DFT results

CrTeBr [I41md] by r²SCAN+rVV10 → density ρ 5.44 g/cm³, decomposition energy (negative if stable) 7 meV/atom, crystal binding energy relative to isolated atoms 3.31 eV per atom
CoPt2S4 [Fd-3m, #227] by r²SCAN → density ρ 8.08 g/cm³, decomposition energy (negative if stable) 117 meV/atom, crystal binding energy relative to isolated atoms 4.39 eV per atom, DOS(E_F) 0.24 per eV per atom
ZrPtCu [Pnma, #62] by r²SCAN → density ρ 11.72 g/cm³, decomposition energy (negative if stable) 129 meV/atom, crystal binding energy relative to isolated atoms 5.78 eV per atom, DOS(E_F) 0.43 per eV per atom
Mn3OsO6 [P1] by r²SCAN+U → density ρ 6.78 g/cm³, decomposition energy (negative if stable) 17 meV/atom